r2SCAN+rVV10 predicts that the band of the rock of CH3 bonded to C (mixed with the C-C stretch of CH3 bonded to C; the higher in wavenumber of 2 such; 4 modes per cell) at the reacting site after the step Hf(NEtMe)4 → Hf(NEtMe)3* + NEtMe* on bare α-quartz SiO2(0001), closed by siloxane bridges (1.4 nm² cell) (remark: such values missed their lab check in r2SCAN+rVV10; the product may have lower forms) has an intensity-weighted average harmonic wavenumber of 1078 cm-1 and a ν̃_harm with H replaced by ²H of 896 cm-1.